Simulation summary

r²SCAN run on CdSnO3 (C2/m) finished: E_f = -1.57 eV per atom
HSE run on TiAsCl (P3m1), biaxial ε_∥ = +2%, (0001) plane finished: calculated direct gap E_g,dir = 1.772 eV
PBE0 run on ScGe2SbSe5 (P3m1) finished: calculated direct gap E_g,dir = 1.606 eV
GGA-PBE run on Bi7Pt4Sb (R3) finished: E_f = -0.26 eV per atom
optB88-vdW run on elpasolite InNaCs2Cl6, +1.6% biaxial strain parallel to (001), zero out-of-plane strain finished: electron band mass = 0.45 m0
PBE+D3(BJ) run on 3R-WS2 (R3m), sheared by +1.2% between the [1-100] and [0001] axes finished: mean nearest-neighbour (NN) spacing = 2.407 Å, shortest S–neighbor distance in the first coordination shell = 2.406 Å, longest S bond length in the first coordination shell = 2.409 Å
GGA-PBEsol run on TiZrZn2O6 (R3) finished: average volume per atom = 11.3 Å³/atom
PBE+D3 run on rock-salt MgO, at 1.5 gigapascals finished: hole effective mass m_h* harmonically averaged over directions = 0.883 m0
vdW-DF run on MnSe (R-3m), biaxial ε_∥ = -1%, (0001) plane finished: total magnetic moment per atom = 0.00 μB per atom
RPBE run on MoWSe3Te, 2D sheet finished: electron band mass = 0.49 m0
GGA-PBEsol run on GeSn2N4 (P21/m), -2% uniaxial strain along [001] finished: average volume per atom = 15.0 Å³/atom
optB88-vdW run on SnGeSi2O8 (Cmmm) finished: electron band mass = 0.28 m0
GGA-PBE run on WMoS4, sheet, on the lattice of WMoSe4 (remark: without LO-TO splitting) finished: highest optical phonon frequency at Γ = 421 cm⁻¹
PET-OMat-S (machine-learned potential) run on Pt4TiBa (F-43m) (remark: without LO-TO splitting) finished: highest optical phonon frequency at Γ = 205 cm⁻¹
r²SCAN run on ordered W0.75Mo0.25O3 (Cm), at 5 gigapascals finished: calculated direct gap E_g,dir = 1.477 eV
SevenNet-0 (machine-learned potential) run on K4AgAuBiSb (Cm) finished: VRH shear modulus G = 6.15 GPa, VRH-averaged elastic modulus E = 16.05 GPa
GGA-PBEsol run on Al2CoMn (P4/mmm) finished: DOS near E_F (about ±0.2 eV) = 0.659 states/eV per atom, average v_F = 2.996 10⁵ m/s, spin polarisation in the vicinity of the Fermi level = -65.83 %, largest local magnetic moment (spin contribution) = 1.587 Bohr magnetons
PBE+U run on RbCrV2O7 (P2/c) finished: E_f = -2.37 eV per atom
PET-OMat-S (machine-learned potential) run on CrSBr, 2D sheet, -2.4% in-plane uniaxial strain perpendicular to the shortest lattice vector finished: strain energy per atom = 5.479 meV atom⁻¹, uniaxial stress (tension positive) = -2.726 N/m
r²SCAN run on Ag5Cr2Ni5O12 (C2) finished: largest local magnetic moment (spin contribution) = 2.870 Bohr magnetons
GGA-PBEsol run on Sn2GeSe6, sheet finished: calculated E_g = 0.44 eV
AM05 run on α-CdSO4 finished: calculated E_g = 2.96 eV
GGA-PBEsol run on Ga5PAs4 (R3m), -1% biaxial strain in the (0001) plane finished: electron band mass = 0.04 m0
DFT-LDA run on SnSe2 (Ibam) finished: electron band mass = 0.48 m0 [lab value: SnSe2 (trigonal, P-3m1): electron mass 2.9 m_e (density-of-states)]